First-principles data

## Ni<sub>3</sub>GaN (nickel gallium nitride) [No. 221], on the lattice of Mn3GaN
PBEsol results
mean nearest-neighbour (NN) spacing: 2.017 angstrom
mean Ni-site bond distance (CN = 2): 1.863 angstrom

## WMoO<sub>6</sub> (tungsten molybdenum oxide), atomically thin sheet, +1.5% biaxial strain in its plane
PBEsol results
mean nearest-neighbour (NN) spacing: 1.781 angstrom
distance between the outermost atomic planes: 6.234 angstrom
minimum first-shell coordination distance d<sub>min</sub> of W: 1.697 angstrom
longest W–neighbour distance in the first coordination sphere: 2.060 angstrom

## BiSc<sub>2</sub>GaN<sub>4</sub> (bismuth scandium gallium nitride) [No. 12], on the lattice of YSc2GaN4
PBEsol results
mean nearest-neighbour (NN) spacing: 2.181 angstrom
mean Bi-site bond distance (CN = 6): 2.409 angstrom

## t-tellurium, +1.6% uniaxial strain along [11-20], other dimensions held
PBEsol results
mean nearest-neighbour (NN) spacing: 2.898 angstrom
minimum first-shell coordination distance d<sub>min</sub> of Te: 2.898 angstrom
longest Te–neighbour distance in the first coordination sphere: 2.900 angstrom

## SrBeTiPb<sub>2</sub> intermetallic [No. 129], +1.5% biaxial strain in the (001) plane, other dimensions held
PBE results
mean nearest-neighbour (NN) spacing: 2.888 angstrom

## WMoSi4 [P2], -2.4% biaxial strain in the (001) plane, other dimensions held
PBEsol results
mean nearest-neighbour (NN) spacing: 2.500 angstrom
minimum first-shell coordination distance d<sub>min</sub> of Si: 2.490 angstrom
longest Si–neighbour distance in the first coordination sphere: 2.676 angstrom

## TaWS<sub>4</sub> (tantalum tungsten sulfide), atomically thin sheet, +3.6% biaxial strain in its plane
PBE results
mean nearest-neighbour (NN) spacing: 2.461 angstrom
distance between the outermost atomic planes: 3.058 angstrom
minimum first-shell coordination distance d<sub>min</sub> of Ta: 2.486 angstrom
longest Ta–neighbour distance in the first coordination sphere: 2.515 angstrom

## PbZnSe2 [P-6m2], on the lattice of PbZnS2
rev-vdW-DF2 results
mean nearest-neighbour (NN) spacing: 2.526 angstrom
Se-site bond distance averaged over the first neighbor shell: 2.575 angstrom

## Sr<sub>2</sub>HfSnO<sub>6</sub> (strontium hafnium tin oxide) [No. 87], -3% biaxial strain in the (001) plane, other dimensions held
PBEsol results
mean nearest-neighbour (NN) spacing: 2.121 angstrom
minimum first-shell coordination distance d<sub>min</sub> of Sr: 2.527 angstrom
longest Sr–neighbour distance in the first coordination sphere: 2.765 angstrom

## Al2PBi [P3m1], +2.4% biaxial strain in the (11-20) plane, other dimensions held
PBEsol results
mean nearest-neighbour (NN) spacing: 2.517 angstrom
minimum first-shell coordination distance d<sub>min</sub> of P: 2.401 angstrom
longest P–neighbour distance in the first coordination sphere: 2.549 angstrom

## ThAl intermetallic [No. 63], +3.6% uniaxial strain along [100], other dimensions held
r²SCAN results
mean nearest-neighbour (NN) spacing: 2.944 angstrom
minimum first-shell coordination distance d<sub>min</sub> of Th: 3.227 angstrom
longest Th–neighbour distance in the first coordination sphere: 3.369 angstrom

## rock-salt calcium selenide, +1.5% uniaxial strain along [110], other dimensions held
PBE results
mean nearest-neighbour (NN) spacing: 2.981 angstrom
minimum first-shell coordination distance d<sub>min</sub> of Se: 2.981 angstrom
longest Se–neighbour distance in the first coordination sphere: 3.004 angstrom

## Tl<sub>2</sub>Cu<sub>2</sub>SnS<sub>4</sub> (thallium copper tin sulfide) [No. 72], +2.4% biaxial strain in the (100) plane, other dimensions held
PBEsol results
mean nearest-neighbour (NN) spacing: 2.520 angstrom
minimum first-shell coordination distance d<sub>min</sub> of S: 2.291 angstrom
longest S–neighbour distance in the first coordination sphere: 2.470 angstrom

## In<sub>4</sub>GaAs<sub>5</sub> (indium gallium arsenide) [No. 44], on the lattice of In4GaP5
PBEsol results
mean nearest-neighbour (NN) spacing: 2.473 angstrom
mean As-site bond distance (CN = 4): 2.509 angstrom

## NaCrN<sub>2</sub> (sodium chromium nitride) [No. 122], +1.6% biaxial strain in the (001) plane, other dimensions held
PBE results
mean nearest-neighbour (NN) spacing: 1.977 angstrom
minimum first-shell coordination distance d<sub>min</sub> of Cr: 1.782 angstrom
longest Cr–neighbour distance in the first coordination sphere: 1.782 angstrom

## cubic BiGaH6 [Fm-3m], cell parameters taken from BiAlH6
PBEsol results
mean nearest-neighbour (NN) spacing: 1.796 angstrom
mean Ga-site bond distance (CN = 6): 1.754 angstrom

## TaSn2Se6 [P-3m1], +3% biaxial strain in the (0001) plane, other dimensions held
PBE+D3(BJ) results
mean nearest-neighbour (NN) spacing: 2.709 angstrom
minimum first-shell coordination distance d<sub>min</sub> of Se: 2.671 angstrom
longest Se–neighbour distance in the first coordination sphere: 2.729 angstrom

## Bi3SbSe6, sheet
PBEsol results
mean nearest-neighbour (NN) spacing: 2.842 angstrom
distance between the outermost atomic planes: 6.967 angstrom
a: 4.077 angstrom
unit-cell edge length b: 7.075 angstrom
Se-site bond distance averaged over the first neighbor shell: 2.931 angstrom

## Ba<sub>2</sub>ZrTiO<sub>6</sub> (barium zirconium titanium oxide) [No. 123], +2.25% shear strain between [001] and [100]
PBEsol results
mean nearest-neighbour (NN) spacing: 2.175 angstrom
minimum first-shell coordination distance d<sub>min</sub> of Ba: 2.865 angstrom
longest Ba–neighbour distance in the first coordination sphere: 2.918 angstrom

## Sn<sub>4</sub>S<sub>2</sub>SeTe [No. 12], on the lattice of Pb4S2SeTe
r²SCAN results
mean nearest-neighbour (NN) spacing: 2.920 angstrom
mean Sn-site bond distance (CN = 6): 3.085 angstrom

## Ti<sub>2</sub>O<sub>3</sub> (titanium(III) oxide) [No. 167], on the lattice of V2O3
PBE results
mean nearest-neighbour (NN) spacing: 1.964 angstrom
mean Ti-site bond distance (CN = 6): 2.002 angstrom

## SrPdO<sub>2</sub> (strontium palladium oxide) [No. 123], on the lattice of BaPdO2
PBEsol results
mean nearest-neighbour (NN) spacing: 2.224 angstrom
mean Sr-site bond distance (CN = 8): 2.778 angstrom

## PbCdO2 [P4mm], on the lattice of PbZnO2
rev-vdW-DF2 results
mean nearest-neighbour (NN) spacing: 2.222 angstrom
mean Cd-site bond distance (CN = 4): 2.189 angstrom

## Ga<sub>7</sub>P<sub>2</sub>As<sub>5</sub> [No. 160], on the lattice of In7P2As5
r²SCAN results
mean nearest-neighbour (NN) spacing: 2.596 angstrom
mean Ga-site bond distance (CN = 4): 2.620 angstrom

## Mn<sub>2</sub>TeSe [No. 166], +1.5% shear strain between [11-20] and [0001]
PBEsol results
mean nearest-neighbour (NN) spacing: 2.665 angstrom
minimum first-shell coordination distance d<sub>min</sub> of Se: 2.614 angstrom
longest Se–neighbour distance in the first coordination sphere: 2.646 angstrom

## cubic zirconium carbide
PBEsol results
remark: doubtful
mean nearest-neighbour (NN) spacing: 2.336 angstrom

## HfO<sub>2</sub> (hafnium oxide) [No. 136], on the lattice of TiO2
PBEsol results
mean nearest-neighbour (NN) spacing: 1.944 angstrom
mean Hf-site bond distance (CN = 6): 1.957 angstrom

## tetragonal KGdCo2O6 [P4/mmm], cell parameters taken from KScCo2O6
PBEsol results
mean nearest-neighbour (NN) spacing: 1.973 angstrom
mean Gd-site bond distance (CN = 8): 2.441 angstrom

## Ti<sub>2</sub>CN [No. 65], +1.2% shear strain between [001] and [100]
r²SCAN results
mean nearest-neighbour (NN) spacing: 2.125 angstrom
minimum first-shell coordination distance d<sub>min</sub> of N: 2.129 angstrom
longest N–neighbour distance in the first coordination sphere: 2.173 angstrom

## In3As2Sb [Imm2], -3% uniaxial strain along [100], other dimensions held
PBE results
mean nearest-neighbour (NN) spacing: 2.689 angstrom
minimum first-shell coordination distance d<sub>min</sub> of Sb: 2.801 angstrom
longest Sb–neighbour distance in the first coordination sphere: 2.843 angstrom

## Ge<sub>4</sub>OS<sub>3</sub> [No. 6], -2.4% uniaxial strain along [010], other dimensions held
rev-vdW-DF2 results
mean nearest-neighbour (NN) spacing: 2.253 angstrom
minimum first-shell coordination distance d<sub>min</sub> of Ge: 1.975 angstrom
longest Ge–neighbour distance in the first coordination sphere: 2.547 angstrom

## Ge<sub>3</sub>SiO<sub>8</sub> [No. 65], on the lattice of Sn3SiO8
PBEsol results
mean nearest-neighbour (NN) spacing: 1.952 angstrom
mean Ge-site bond distance (CN = 6): 2.023 angstrom